calcium gallium antimonide (CaGa2Sb2) (P6_3/mmc) / r2SCAN+rVV10 / states at Fermi level with spin-orbit coupling 0.04 per eV per atom